DFT results

The (10-12) surface of Zr10Al3Sb3 (P-62m) was studied in r²SCAN, where its work function φ equals 3.93 eV.

The (110) surface of Mn-Ru-Al compound Mn4RuAl5 (#83) was studied in r²SCAN, where its work function φ equals 3.97 eV.